DFT results

According to rVV10, BaMg2PtAu (space group I4mm) has a mean atomic volume of 24.7 Å³/atom.
At the revTPSS level, TaMoCN (space group No. 31) (lattice fixed to that of TaNbCN) shows a DOS within ~0.2 eV of EF of 0.445 states/eV per atom.
According to MACE-MPA-0 (machine-learned potential), corundum vanadium trioxide (space group No. 167) ((10-10) biaxial strain, ε∥ = -3%, ε⊥ = 0) (remark: without LO-TO splitting) has a highest phonon wavenumber at q = 0 (without LO–TO splitting) of 722 1/cm.
At the AM05 level, intermetallic Cu2IrGa (space group No. 123) shows a DOS within ~0.2 eV of EF of 0.286 states/eV per atom and a Fermi-surface average of vF of 6.253 10⁵ m/s.
At the GGA-PBEsol level, intermetallic Sc2ZnGa (space group No. 123) shows a DOS within ~0.2 eV of EF of 0.681 states/eV per atom, a Fermi-surface average of vF of 3.420 10⁵ m/s, a G_VRH of 48.13 GPa, an E_Hill of 121.6 GPa, an elastic stiffness coefficient c11 of 174.7 GPa and an elastic stiffness coefficient c12 of 11.14 GPa.
At the r2SCAN meta-GGA level, Ag2Ga2GeO6 (space group No. 12) (remark: without LO-TO splitting) shows a highest phonon wavenumber at q = 0 (without LO–TO splitting) of 672 1/cm.
According to GGA-PBEsol, intermetallic HfAu (space group No. 129) has a DOS within ~0.2 eV of EF of 0.498 states/eV per atom and a Fermi-surface average of vF of 5.043 10⁵ m/s.
At the PET-OMAD-S (machine-learned potential) level, magnesium copper tin telluride (MgCu2SnTe4) (space group No. 121) shows a formation energy per atom of -0.26 eV per atom.
According to MN15, SrZnCdF6 (space group P312) (+1% biaxial strain in the (0001) plane) has a theoretical energy gap of 8.19 eV.
According to GGA-PBEsol, MnSi2 (space group I4/mcm) has a mean atomic volume of 12.2 Å³/atom.
According to GGA-PBEsol, MnRh2Al3 (space group P4/mmm) (+2% biaxial strain in the (110) plane) has a net magnetic moment μ of 0.29 μB per atom.
According to r2SCAN meta-GGA, InScCu2O2Te2 (space group No. 99) (at 15 GPa) has a DOS within ~0.2 eV of EF of 0.195 states/eV per atom.